Calculated properties

## monoclinic ordered Hf0.5Zr0.5O2 [Pc], F-vacancy pair (F_O–V_Hf), compositionally ordered alloy
PBE0 results
remark: F_O–v_Hf can rearrange into a lower defect; v_Hf can rearrange into a lower defect
binding energy (positive if they attract) (F_O(+1) + v_Hf(-4) → F_O–v_Hf(-3)): 1.55 eV

## ferroelectric orthorhombic HfO2, Ta-Y pair (Ta_Hf–Y_Hf)
HSE06 results
remark: some electrons of Ta_Hf–Y_Hf(-6) may be the host's own; Ta_Hf–Y_Hf(-6) may not be converged; some electrons of Ta_Hf(-5) may be the host's own; Ta_Hf(-5) may not be converged
binding energy (positive if they attract) (Ta_Hf(-5) + Y_Hf(-1) → Ta_Hf–Y_Hf(-6)): -0.40 eV

## monoclinic ZrO2 [P21/c], C on O's site next to N on O's site
PBE0 results
remark: a level of C_O–N_O may be missing
binding energy (positive if they attract) (C_O(+3) + N_O(-1) → C_O–N_O(+2)): 2.60 eV
binding energy (positive if they attract) (C_O(+2) + N_O(-1) → C_O–N_O(+1)): 2.44 eV
binding energy (positive if they attract) (C_O(-2) + N_O(-1) → C_O–N_O(-3)): -0.40 eV

## alpha-Al2O3, Zn-vacancy pair (Zn_Al–V_Al)
r2SCAN results
remark: Zn_Al–v_Al(0) can rearrange into a lower defect; Zn_Al–v_Al can rearrange into a lower defect; the host may rearrange around v_Al(+1); v_Al can rearrange into a lower defect
binding energy (positive if they attract) (Zn_Al(-1) + v_Al(+1) → Zn_Al–v_Al(0)): 0.82 eV